compound & case & theory & remark & result \\
\hline
vapor-phase B(SiCl₃)Cl₂ splitting into neutral BCl₂ and SiCl₃ fragments & - & r2SCAN-D4//ωB97X-D3(BJ) & not checked against measurements & bond dissociation energy at 0 K 3.40 eV \\
clean (110)-oriented NiAl surface & reaction MoO2Cl2 → MoOCl2* + O*, 0.92 nm² periodic slab, gas held at 10 Pa & transition-state theory on r2SCAN+rVV10 & this method missed its lab check on sticking probabilities; a structure isn't fully relaxed; other bonds change too; with estimated vibrations & log10 of the prefactor of the reaction from the adsorbed state in s⁻¹ (250 °C) 13.0; log10 of the rate constant of the reaction from the adsorbed state in s⁻¹ (250 °C) 7.2 \\
Ge (Fd-3m) with Ga on 0.781% of the Ge sites (3.4×10²⁰ cm⁻³) & periodic array of neutral dopants, at the undoped r2SCAN lattice, no spin-orbit coupling, conduction band edge taken at L & r2SCAN & not checked against measurements & Fermi level below the valence band edge 0.212 eV; Fermi level below the conduction band edge 0.639 eV \\
pristine Ru(0001) & reaction [C4H7O]* + Ru(EtCp)(dmpd) → dmpd* + [C4H7O]Ru(EtCp)* (Ru(EtCp)(dmpd) = (2,4-dimethylpentadienyl)(ethylcyclopentadienyl)ruthenium) at a full inhibitor layer of butanal (bound by butanal → C4H7O* + ½ H2; 3.8 per nm²), simulation cell cross-section 1.57 nm² & rev-vdW-DF2//r2SCAN+rVV10 & not checked against measurements; from a constrained structure, not a true saddle & transition-state energy (relative to the separated reactants) 4.82 eV; activation barrier (from the adsorbed state) 5.43 eV \\